Task: estimate the r2SCAN result for Ba2Mn2CuAlP4 [Pccm].
Answer: atomic volume 21 Å³ per atom

Task: estimate the r2SCAN result for Zr3SbH [Pm-3m].
Answer: calculated band gap 0.0 eV